Crystal & Symmetry & Case & Method & Remark & Result \\
\hline
monoclinic HfO2 & P21/c, #14 & substitutional rhodium on the hafnium site, total magnetic moment 0 μB for q = -3 and 1 μB for q = -4, metastable configuration at q = -3 & DD-r2SCAN + one-dimensional multiphonon theory with HSE06 coupling & a lower electronic state was found; one charge is never the lowest (negative U); the repulsion is overstated; depends on where the coupling is taken; such values missed their lab check badly, and real capture can be far faster & direct multiphonon electron capture cross-section at room temperature, charge state -3 1.5e-21 cm² \\
monoclinic ZrO2 & - & substitutional ruthenium on the zirconium site, total magnetic moment 1 μB for q = -3 and 0 μB for q = -4, metastable configuration at q = -4 & HISS + one-dimensional multiphonon theory with HSE06 coupling & one charge is never the lowest (negative U); it has rearranged away from the named sites; the repulsion is overstated; such values missed their lab check badly, and real capture can be far faster & direct multiphonon electron capture cross-section at room temperature, charge state -3 5.6e-23 cm² \\
Si & - & bismuth on a lattice site, N↑ − N↓ equivalent to 0 μB at q = +1 and 1 μB at q = 0 & HISS + one-dimensional multiphonon theory with HSE06 coupling & depends on the cell's size; such values missed their lab check badly, and real capture can be far faster & direct multiphonon electron capture cross-section at room temperature, charge state +1 1.2e-14 cm² \\
beta-Si3N4 & P63/m, #176 & hydrogen in an interstitial position paired with substitutional phosphorus on the silicon site, total magnetic moment 0 μB for q = +2 and 1 μB for q = +1, metastable configuration at q = +1 & r2SCAN + one-dimensional multiphonon theory with HSE06 coupling & one charge is never the lowest (negative U); the pair isn't bound at some charges; such values missed their lab check badly, and real capture can be far faster & σp(T = 300 K) for direct multiphonon capture of a hole at a defect of charge +1 6.3e-23 cm² \\